We ran GGA-PBEsol on the ordered W0.2Mo0.8 (010) surface [Fmmm, No. 69] (6.7-Å-thick slab) and found that its surface formation energy is 3.29 J/m2. When the (010) surface of Bi3SbSe3Te3 [Cm] (8.5 Å film) is calculated with GGA-PBEsol, the surface formation energy is 0.42 J/m2. We ran PET-OMat-S+D3(BJ) (machine-learned potential) on the C2 Hf1 Si1 (10-10) surface [P63mc, No. 186] (14.6-Å-thick slab) and found that its surface formation energy is 1.40 J/m2. We ran GGA-PBE on the As2 Ni2 Sr1 (101) surface [I4/mmm, No. 139] (3.9-Å-thick slab) and found that its surface formation energy is 0.66 J/m2. We ran GGA-PBE on the Cl1 Mg2 P1 (11-20) surface [P3m1, No. 156] (7.9-Å-thick slab) and found that its surface formation energy is 0.55 J/m2. We ran DFT-LDA on the t-zirconium oxide (100) surface (9.1-Å-thick slab) (remark: doubtful: it includes the strain energy of another functional's geometry) and found that its surface formation energy is 1.73 J/m2. In the lab, ZrO2 (tetragonal, P42/nmc) shows a mean surface energy of 0.9 J/m² (nanostructure, surface enthalpy, nanocrystalline samples, area from XRD crystallite size, oxide melt solution calorimetry). We ran GGA-PBE on the (010) surface of In2GaPSb2 [Imm2] (6.7 Å film) and found that its surface formation energy is 0.45 J/m2. We ran MACE-MPA-0 (machine-learned potential) on the Ge2 Ni6 P1 (10-10) surface [P-62m, No. 189] (10.6-Å-thick slab) and found that its surface formation energy is 1.58 J/m2. We ran GGA-PBEsol on the (100) surface of rutile WO2 [P42/mnm] (12.5 Å film) (remark: doubtful: it includes the strain energy of another functional's geometry) and found that its surface formation energy is 1.75 J/m2. When the (010) surface of Rb2Pd3Se4 [Fddd] (5.7 Å film) is calculated with r²SCAN, the surface formation energy is 0.71 J/m2. When the Fe1 S4 Ti2 (001) surface [C2/m, No. 12] (10.0-Å-thick slab) is calculated with r2SCAN+rVV10 (remark: doubtful: it includes the strain energy of another functional's geometry), the surface formation energy is 2.02 J/m2. When the marcasite-type ruthenium diarsenide (010) surface (9.3-Å-thick slab) is calculated with PET-OMat-S (machine-learned potential), the surface formation energy is 1.20 J/m2. When the Nb1 O4 W1 (100) surface [Cmmm, No. 65] (10.5-Å-thick slab) is calculated with r²SCAN, the surface formation energy is 1.72 J/m2. When the delta′-niobium mononitride (10-10) surface [P63/mmc, No. 194] (7.7-Å-thick slab) is calculated with GGA-PBE (remark: doubtful: it includes the strain energy of another functional's geometry), the surface formation energy is 2.09 J/m2. When the Cl4 H2 Mg3 (100) surface [I4/mmm, No. 139] (14.6-Å-thick slab) is calculated with DFT-LDA (remark: doubtful: it includes the strain energy of another functional's geometry), the surface formation energy is 0.25 J/m2. We ran MEAM (force field) on the Fe6 Mn1 (100) surface [C2/m, No. 12] (13.3-Å-thick slab) and found that its surface formation energy is 2.45 J/m2. We ran GGA-PBE on the Ge2 Ni1 Ti1 (100) surface [Pmn21, No. 31] (9.8-Å-thick slab) and found that its surface formation energy is 1.06 J/m2. When the (11-20) surface of Al2PSb [R3m] (8.3 Å film) is calculated with GGA-PBE, the surface formation energy is 0.53 J/m2. When the C1 Hf3 N2 (10-10) surface [P6322, No. 182] (9.4-Å-thick slab) is calculated with PET-OMAD-S (machine-learned potential), the surface formation energy is 2.92 J/m2. We ran SevenNet-0 (machine-learned potential) on the Ni1 Ru1 Si2 (010) surface [Pmn21, No. 31] (16.4-Å-thick slab) and found that its surface formation energy is 1.83 J/m2. When the oP10-iron tetraboride (001) surface (9.0-Å-thick slab) is calculated with r²SCAN (remark: doubtful: it includes the strain energy of another functional's geometry), the surface formation energy is 2.61 J/m2. When the Ge1 N2 O1 Si1 (001) surface [P21, No. 4] (9.6-Å-thick slab) is calculated with GGA-PBEsol, the surface formation energy is 1.59 J/m2. We ran PET-OMAD-S (machine-learned potential) on the rock-salt strontium sulphide (001) surface (17.9-Å-thick slab) and found that its surface formation energy is 0.42 J/m2. When the tantalum monocarbide (110) surface [F-43m, No. 216] (8.5-Å-thick slab) is calculated with rev-vdW-DF2 (remark: doubtful: it includes the strain energy of another functional's geometry), the surface formation energy is 2.51 J/m2. In experiments on TaC (phase not stated), the mean surface energy is 1.29 J/m² (1373 K).